clean ruthenium (0001) surface, reaction Hf(OtBu)4 → C16H35HfO4* + H* (by C-H scission; Hf(OtBu)4 = tetrakis(tert-butoxo)hafnium) at a full inhibitor layer of 3-hexyne (bound by hexyne → C6H9* + ½ H2; 3.2 per nm²), 1.57 nm² cell by rev-vdW-DF2//r2SCAN+rVV10 (remark: not checked against measurements; the inhibitors move aside, over an unknown barrier) → reaction energy (from the separated reactants to the adsorbed products) 0.93 eV
borophosphosilicate glass (BPSG) with 3 B and 2 P atoms per 14 Si atoms (Si<sub>28</sub>B<sub>6</sub>P<sub>4</sub>O<sub>75</sub> cell), reaction B-O + HF → B-F + H-O of one molecule with one B-O bond, at one 1.35 Å bond picked for a low product, with the attacked B bonded to 3 O, and the leaving O to 1 B and 1 Si at an angle of 134° to the bond by rev-vdW-DF2 on r2SCAN+rVV10 geometries (remark: not checked against measurements; the glass is a bond-switching model) → energy of the molecule beside the bond before it reacts (relative to the free gas and the empty glass) -0.37 eV
amorphous In-Ga oxide (In:Ga = 3:1), O atom (bonded to 3 In and 1 Ga; 2.75 Å from the defect) at an O vacancy (charge 0; the missing O was bonded to 2 In and 1 Ga; nearest metals Ga at 1.6 Å, In at 2.2 Å, In at 2.6 Å, Ga at 3.0 Å and In at 3.6 Å) by r2SCAN meta-GGA (remark: not checked against measurements; a learned potential made the glass; with the core hole its sign may differ) → initial-state O 1s binding-energy shift (relative to its element's mean in the defect-free film) 0.26 eV, initial-state O 1s binding-energy shift (relative to the same atom without the defect) -0.01 eV
Cu(100) with 1.0×10¹⁴ cm⁻² F adsorbed on the terrace, etch step *CuF + *F → CuF2(g) (the Cu is an adatom, and takes F from the terrace), 1.01 nm² cell by r2SCAN+rVV10 → Bader charge of the reacting F atom at the transition state -0.73 e
reactant complex of the gas-phase oxidative addition Ir(C2H4)(acac) + H2O → IrH(C2H4)(acac)(OH), singlet; acac: acetylacetonate by PW6B95-D3(BJ)//ωB97X-D3(BJ) (remark: not checked against measurements) → enthalpy at 298 K relative to the separated reactants -106.3 kJ/mol
Si<sub>32</sub>C<sub>16</sub>O<sub>48</sub>H<sub>32</sub> supercell representing OSG (SiCOH) with one CH<sub>2</sub> bridge per three oxygen bridges, reaction Si-O + H2 → Si-H + H-O of one molecule with one Si-O bond, at one 1.63 Å bond picked as typical, with the attacked Si bonded to 4 O, and the leaving O to 2 Si at an angle of 128° to the bond by PBE0-D3(BJ) on r2SCAN+rVV10 geometries (remark: not checked against measurements; the glass is a bond-switching model) → energy of the molecule beside the bond before it reacts (relative to the free gas and the empty glass) -0.13 eV
m-hafnia, substitutional C impurity at the O site paired with a substitutional C impurity at the O site, in its lowest form at each charge by DD-r2SCAN (remark: not checked against measurements) → lowest principal value of the elastic dipole (positive if it expands the crystal) (charge +2, Fermi level at the valence band top) 1.6 eV, middle principal value of the elastic dipole (positive if it expands the crystal) (charge +2, Fermi level at the valence band top) 2.3 eV, highest principal value of the elastic dipole (positive if it expands the crystal) (charge +2, Fermi level at the valence band top) 10.2 eV
amorphous SiO2 with 4.1 OH per nm², reaction O-H* + Ru(EtCp)2 → O-Ru(EtCp)* + EtCpH (Ru(EtCp)2 = bis(ethylcyclopentadienyl)ruthenium) at a full inhibitor layer of CF3COOH (bound by CF3COOH + OH* → C2O2F3* + H2O; 3.4 per nm²), less one molecule per cell,, 1.45 nm² cell, gas at 10 Pa by transition-state theory on r2SCAN+rVV10 (remark: not checked against measurements; an unconfirmed saddle; one patch of a glass that a learned potential made; the slab has a lower form; with estimated vibrations) → Arrhenius activation energy of the reaction from the adsorbed state (250 °C) 2.52 eV, log10 of the prefactor of the reaction from the adsorbed state in s⁻¹ (250 °C) 11.1, log10 of the rate constant of the reaction from the adsorbed state in s⁻¹ (250 °C) -13.2, log10 of the reverse rate constant in s⁻¹ (250 °C) 7.2, log10 of the reaction probability per collision (250 °C) -24.4